DFT results

Calculations on the (001) surface of YCrO3 (Pnma) (7.8 Å film) with DFT (PBEsol) (remark: not the ground state) yield a max. atomic spin moment m_s of 2.234 Bohr magnetons.
Calculations on a neutral Pt monovacancy (4-fold site) in La2MnPt3As4 (P-4m2, tetragonal) (supercell of 30 atoms) with OFR2 (remark: not the ground state) yield a density of states within about 0.4 eV of the Fermi energy of 0.453 states/eV per atom, a spin polarization near the Fermi level of -25.24 %, a total magnetic moment per cell of 11.6 Bohr magnetons and a max. atomic spin moment m_s of 3.606 Bohr magnetons.
Calculations on the (010) surface of Sr5Ca (Pmmn) (6.2 Å film) with DFT (PBEsol) yield a work function of 2.62 eV.
Calculations on Li6TaNbO8 (P-1, triclinic) with MS-B86bl yield a hole conductivity effective mass (directional harmonic mean) of 1.307 m_0.
With DFT (r2SCAN), we obtain for the (10-10) surface of IrCo (P-3m1) (6.9 Å film) a density of states within about 0.2 eV of the Fermi energy of 0.985 states/eV per atom, a spin polarization near the Fermi level of -21.42 % and a max. atomic spin moment m_s of 2.108 Bohr magnetons.
Calculations on a neutral Ge-on-Mg antisite in Mg3CuAl3Ge2 (P31m, trigonal) (supercell of 27 atoms) with DFT (PBEsol) yield a density of states within about 0.4 eV of the Fermi energy of 0.275 states/eV per atom.
Calculations on Mn2Fe3 (P4/mmm) with DFT (r2SCAN) (remark: doubtful: the cells may be in different spin or electronic states, so their differences needn't come from the stated change) yield a density of states within about 0.4 eV of the Fermi energy of 0.824 states/eV per atom, a spin polarization near the Fermi level of -22.40 % and a max. atomic spin moment m_s of 3.560 Bohr magnetons.
With HSE03, we obtain for LaNi4Zn2 (I4/mmm, tetragonal) a density of states within about 0.2 eV of the Fermi energy of 0.451 states/eV per atom.
Calculations on YAuCuIn (F-43m, cubic) with PET-MAD-S 1.6 (machine-learned potential) yield a VRH shear modulus G of 22.76 GPa, a Hill Young's modulus E_H of 62.38 GPa, an elastic constant C11 of 98.40 GPa, an elastic constant C12 of 71.21 GPa, an elastic constant C44 of 32.14 GPa and a Hill-averaged Poisson ratio of 0.370.
Calculations on Zn4SSePoTe (I-4, tetragonal) with DFT (PBEsol) yield a cell volume per atom of 24.9 Å³/atom.
Calculations on Ta2Pd3 (I4/mmm, tetragonal) with r2SCAN+SOC yield a density of states within about 0.2 eV of the Fermi energy of 0.639 states/eV per atom.
With DFT (PBEsol), we obtain for the Tl2ReCl6 (111) surface (Fm-3m, cubic) (d_slab = 22.5 Å) (remark: not the ground state) a calculated E_g of 0.62 eV.
Calculations on a Bi-for-Mg substitution in AlB2-type MgB2 (doped with 12.5% bismuth) with r2SCAN+SOC yield a density of states within about 0.4 eV of the Fermi energy of 0.201 states/eV per atom.
With HSEsol, we obtain for the (101) surface of rutile SnO2 (P42/mnm) (10.7 Å film) an EA of 6.13 eV. When SnO2 (P42/mnm) is measured, the electron affinity is 4.8 eV.
Calculations on the (11-20) surface of Sc2SnN (P63/mmc) (8.2 Å film) with DFT (r2SCAN) yield an E_surf of 1.51 J/m^2.
Calculations on a neutral Sc-on-Rh antisite in MgScRhPt (F-43m) (32-atom cell) with v2-sregTM yield a density of states within about 0.4 eV of the Fermi energy of 0.417 states/eV per atom.